MgZnSnSe4 (space group #40) was studied in PBEsol, where its directionally averaged hole effective mass (harmonic mean) equals 0.371 m₀ and its ΔE vs. I-4 order equals 4.549 meV per atom.
Mg2Sc2AlGaO8 (space group Pm) (+1.6% uniaxial strain along [100]) was studied in LDA (remark: doubtful), where its directionally averaged hole effective mass (harmonic mean) equals 2.027 m₀.